Calculated properties

Crystal	Space group	Case	Functional	Remark	Result	observed
AlN:O in the held-flat layered hexagonal structure, O on 6.25% of anion sites, compensating cation vacancies on 2.08% of cation sites	-	clamped to the wurtzite phase's (0001) plane at +1% biaxial strain, Al47N45O3 cell	r2SCAN meta-GGA	not checked against measurements	lattice constant a 3.139 Å; lattice constant c 4.339 Å	-
Sr+Zr co-substituted rocksalt AlN (cation-site fractions: 4.17% Sr, 4.17% Zr)	-	fully relaxed Al44Sr2Zr2N48 supercell, one special quasi-random structure	DFT (PBEsol)	not checked against measurements	lattice constant a 4.139 Å	-
AlN with dual cation substitution by Zn (8.33%) and Zr (8.33%) in the layered-hexagonal (h-BN-type) phase, layers held planar	-	on a wurtzite-phase (0001) template at 0% epitaxial strain, single quasirandom Al40Zn4Zr4N48 supercell	r2SCAN meta-GGA	not checked against measurements	lattice constant a 3.169 Å; lattice constant c 4.564 Å	-
layered hexagonal (held flat) ZnO with Hf on 4.17% of the cation sites and compensating vacancies on 4.17% of the cation sites	-	stress-free, one quasi-random Zn44Hf2O48 cell	DFT (PBEsol)	not checked against measurements	lattice constant a 3.423 Å; lattice constant c 4.486 Å	-
InAs	F-43m	under a constant hydrostatic pressure of 4 GPa	r2SCAN meta-GGA	-	lattice constant a 5.988 Å	InAs (F-43m) at ambient pressure: a = 6.057 Å (300 K)
layered hexagonal (held flat) AlN with Zn on 8.33% of the cation sites and Hf on 8.33% of the cation sites	-	clamped to the wurtzite phase's (0001) plane at 0% biaxial strain, one quasi-random Al40Zn4Hf4N48 cell	DFT (PBEsol)	not checked against measurements	lattice constant a 3.169 Å; lattice constant c 4.520 Å	-
wurtzite ZnO with S on 8.33% of the anion sites	-	stress-free, Zn48O44S4 cell	DFT (PBEsol)	not checked against measurements	lattice constant a 3.272 Å; lattice constant c 5.291 Å	-
Ca-doped rock-salt BaO (2 Ca replacing Ba in 16 formula units)	-	one quasi-random cell, stress-free, space group Fmm2, pseudocubic axes a ≤ b ≤ c	DFT-LDA	not checked against measurements	lattice constant a 5.334 Å; lattice constant b 5.334 Å; lattice constant c 5.416 Å; volume per formula unit 38.53 Å³; largest deviation of a cell angle from 90° 0.2 degrees	-
GaN with dual cation substitution by Sr (12.5%) and Ge (12.5%) in the layered-hexagonal (h-BN-type) phase, layers held planar	-	fully relaxed Ga36Sr6Ge6N48 supercell, one special quasi-random structure	DFT-LDA	not checked against measurements	lattice constant a 3.408 Å; lattice constant c 4.670 Å	-
GaN with dual cation substitution by Sr (4.17%) and Hf (4.17%) in the layered-hexagonal (h-BN-type) phase, layers held planar	-	fully relaxed Ga44Sr2Hf2N48 supercell, one special quasi-random structure	r2SCAN meta-GGA	not checked against measurements	lattice constant a 3.358 Å; lattice constant c 4.772 Å	-
GaN with dual cation substitution by Be (8.33%) and Sn (8.33%) in the layered-hexagonal (h-BN-type) phase, layers held planar	-	fully relaxed Ga40Be4Sn4N48 supercell, one special quasi-random structure	DFT (PBEsol)	not checked against measurements	lattice constant a 3.291 Å; lattice constant c 4.813 Å	-
perovskite cell of 8 CaTiO3 units with co-substitution of 2 Ca by Na and 2 Ti by Nb	-	single quasirandom supercell with P1 symmetry at zero stress, pseudocubic axes a, b, c from shortest to longest	r²SCAN+rVV10	not checked against measurements	lattice constant a 3.823 Å; lattice constant b 3.826 Å; lattice constant c 3.843 Å; volume per formula unit 56.21 Å³	-
polar Pca2₁ HfO2 with anion-site C at 1.56% and charge-compensating O vacancies at 1.56% of the O sites	-	Hf32CO62 supercell, cell shape and volume relaxed to zero stress	DFT-LDA	not checked against measurements	lattice constant a 5.160 Å; lattice constant b 4.998 Å; lattice constant c 5.019 Å	-
wurtzite GaN with Cr on 8.33% of the cation sites	-	stress-free, one quasi-random Ga44Cr4N48 cell	r2SCAN meta-GGA	not checked against measurements	lattice constant a 3.191 Å; lattice constant c 5.183 Å	-
cubic ruthenium monosilicide	No. 221	held under 2 GPa of isotropic tension	RPBE	-	lattice constant a 2.957 Å	RuSi (CsCl type, Pm-3m) at ambient pressure: a = 2.909 Å
GaN with dual cation substitution by Mg (8.33%) and Ti (8.33%) in the layered-hexagonal (h-BN-type) phase, layers held planar	-	on a wurtzite-phase (0001) template at +2% epitaxial strain, single quasirandom Ga40Mg4Ti4N48 supercell	r²SCAN+rVV10	not checked against measurements	lattice constant a 3.268 Å; lattice constant c 4.749 Å	-